Simulation summary

A surface Al atom (bonded to 5 O; 0.7 Å below the adsorbate-free surface's top heavy atom) beside reacted SiCl2 (split into Si (on O) and 2 × Cl (on Al)) on pristine (0001) facet of α-phase Al2O3 (coverage 0.73 per nm²) was studied in HSE06 ΔSCF on r2SCAN+rVV10 geometries (remark: its lab check passed, but had no case like this; other products may be lower), where its ΔEB(Al 2p3/2) relative to the substrate line equals 0.10 eV.
Within one-shot HSE06 on r2SCAN+rVV10 orbitals and geometries, a freestanding Hf0.5Zr0.5O2 membrane with (101) faces and 8 cation layers, derived from the polar oIII polymorph (Pca2_1) (polar axis c, Hf and Zr in alternate planes, with 2 × (F⁻ added on the positive face and O replaced by F on the negative face) per 37 Å² cell) (remark: not checked against measurements; includes the effect of the field from its faces' net charge; the bare film is only metastable; it may have no barrier to the lower form; only metastable) is found to have a reaction energy per pair of surface charges added to the bare film, consuming HF and releasing H2O (negative = favorable) of -2.470 eV.
Within G0W0@ωB97X-D3(BJ)//ωB97X-D3(BJ), gaseous (CF3)2C=CH2 (name: hexafluoroisobutene) (remark: not checked against measurements) is found to have an ionisation energy of occupied level 17, counted from the highest, degenerate levels grouped of 27.3 eV, an ionisation energy of occupied level 18, counted from the highest, degenerate levels grouped of 38.3 eV and an ionisation energy of occupied level 19, counted from the highest, degenerate levels grouped of 41.3 eV.
Ba on C's site in C [Fd-3m] (charge -2, no free-carrier scattering) was studied in PBEsol (partly with r2SCAN force constants) + T-matrix and Boltzmann transport (remark: the same calculation in r2SCAN missed its lab check on dopants that give free carriers; rough, as it's largely extrapolated to long waves; from a small supercell, whose images affect the defect strongly), where its lattice thermal conductivity (LTC) with 1 × 10^21 defects/cm^3 at T = 300 K equals 81.7 W m-1 K-1.